First-principles data

Crystal & System & Method & Remark & Result \\
\hline
clean Si0.5Ge0.5(001)-2×1, strained to the lattice of Si (−2.0%) & reaction SiH3CH3(g) → SiH2CH3* + H* (dissociative adsorption; SiH2CH3 goes to the Si atom and H to the Ge atom) at the two atoms of one dimer (bare Si and bare Ge), 2.36 nm² cell & HSE06-D3(BJ)//r2SCAN+rVV10 & not checked against measurements; one random arrangement of the alloy & adsorption energy before reaction, E(adsorbed) − E(separated) -0.63 eV; energy of the product relative to the separated reactants -2.04 eV \\
aqueous cleavage of the Si-C bond of Si(OH)3-CH2NH2 (a cluster model of a low-k film, as made or after a plasma) by OH⁻ & extra explicit waters: 3, etchant: 1 M, mechanism: associative & r2SCAN-D4/SMD//B3LYP-D4 & this method missed its lab check & relative Gibbs energy of the pre-reactive complex (25 °C, separated reactants as zero) -20.4 kJ/mol; Gibbs free energy change at 25 °C from the separated reactants to transition state 1 (Si-O bond-forming step) 58.4 kJ/mol; ΔG(INT) vs. separated reactants (adduct, 25 °C) 33.2 kJ/mol; Gibbs energy of the Si–C cleavage/H-transfer transition state (TS2) at 25 °C measured from the reactants at infinite separation 83.9 kJ/mol; ΔG$_{PC}$ relative to isolated reactants (T = 25 °C) -133.6 kJ/mol \\